Simulation summary

## Cs3SI (Pnma)
r2SCAN+rVV10 results
Cs 5p orbital occupancy per atom: 6.0
centre of gravity of the occupied Cs 5p states with respect to the top of the valence band: -8.50 eV
S 3p orbital occupancy per atom: 5.4
centre of gravity of the occupied S 3p states with respect to the top of the valence band: -0.18 eV
I 5p orbital occupancy per atom: 5.7
centre of gravity of the occupied I 5p states with respect to the top of the valence band: -2.55 eV

## triclinic C19H13N3 (P-1)
r2SCAN+rVV10 results
C 2p orbital occupancy per atom: 2.9
centre of gravity of the occupied C 2p states with respect to the top of the valence band: -4.72 eV
H 1s orbital occupancy per atom: 0.7
centre of gravity of the occupied H 1s states with respect to the top of the valence band: -5.80 eV
N 2p orbital occupancy per atom: 3.1
centre of gravity of the occupied N 2p states with respect to the top of the valence band: -4.71 eV

## Zr2Ag2GeSiAs2 (P-4m2)
r²SCAN results
As 4p orbital occupancy per atom: 3.9
arsenic 4p band centre (filled states only, Fermi level at zero): -3.65 eV

## orthorhombic CmCoH4 (Cmcm)
r²SCAN results
occupation number n_6d per Cm atom: 2.1
centroid of the occupied Cm 6d PDOS (VBM set to zero): -4.84 eV
occupation number n_5f per Cm atom: 7.2
centroid of the occupied Cm 5f PDOS (VBM set to zero): -3.76 eV
Co 3d orbital occupancy per atom: 7.9
centre of gravity of the occupied Co 3d states with respect to the top of the valence band: -2.33 eV

## monoclinic tantalum vanadium iridium germanide (TaVIr2Ge2) (Pm)
r²SCAN results
Ge 4s orbital occupancy per atom: 1.4
centre of gravity of the occupied Ge 4s states with respect to the top of the valence band: -9.07 eV
Ge 4p orbital occupancy per atom: 3.1
centre of gravity of the occupied Ge 4p states with respect to the top of the valence band: -3.36 eV

## monoclinic sodium yttrium neptunium oxide (Na2YNpO6) (P2_1/c)
r²SCAN results
Y 4d orbital occupancy per atom: 1.1
centre of gravity of the occupied Y 4d states with respect to the top of the valence band: -2.34 eV
Np 6d orbital occupancy per atom: 1.8
centre of gravity of the occupied Np 6d states with respect to the top of the valence band: -3.08 eV
Np 5f orbital occupancy per atom: 3.5
centre of gravity of the occupied Np 5f states with respect to the top of the valence band: -1.89 eV

## monoclinic Ba2GeTe5 (Cm)
r2SCAN+rVV10 results
Ba 5p orbital occupancy per atom: 6.0
centre of gravity of the occupied Ba 5p states with respect to the top of the valence band: -13.85 eV
Ge 4s orbital occupancy per atom: 1.5
centre of gravity of the occupied Ge 4s states with respect to the top of the valence band: -9.33 eV
Ge 4p orbital occupancy per atom: 2.6
Te 5s orbital occupancy per atom: 1.9

## tetragonal zirconium titanium antimonide (ZrTiSb) (I4/mmm)
r²SCAN results
Zr 4d orbital occupancy per atom: 3.3
zirconium 4d band centre (filled states only, Fermi level at zero): -2.15 eV
Ti 3d orbital occupancy per atom: 3.0
titanium 3d band centre (filled states only, Fermi level at zero): -1.48 eV
Sb 5s orbital occupancy per atom: 1.5
antimony 5s band centre (filled states only, Fermi level at zero): -10.60 eV

## KSnSe3 (P-1)
r2SCAN+rVV10 results
K 3p orbital occupancy per atom: 6.0
centre of gravity of the occupied K 3p states with respect to the top of the valence band: -13.65 eV
Sn 5s orbital occupancy per atom: 1.2
centre of gravity of the occupied Sn 5s states with respect to the top of the valence band: -7.81 eV
Sn 5p orbital occupancy per atom: 2.1
Se 4p orbital occupancy per atom: 4.6

## La2Ni3CuSi4 (P-4m2)
r²SCAN results
Cu 3d orbital occupancy per atom: 9.6
copper 3d band centre (filled states only, Fermi level at zero): -3.57 eV
Si 3p orbital occupancy per atom: 3.0
silicon 3p band centre (filled states only, Fermi level at zero): -3.15 eV

## tetragonal CaZrAs2O8 (I-4m2)
r²SCAN results
O 2p orbital occupancy per atom: 5.0
centre of gravity of the occupied O 2p states with respect to the top of the valence band: -2.11 eV

## monoclinic MnHP2O7 (P2_1/c)
r2SCAN+U results
O 2p orbital occupancy per atom: 5.0
centre of gravity of the occupied O 2p states with respect to the top of the valence band: -3.38 eV